DFT results

Calculations on trigonal Cu<sub>2</sub>FeAlO<sub>4</sub> [No. 149] with GAM yield a maximum site-projected spin moment of 3.998 μ_B.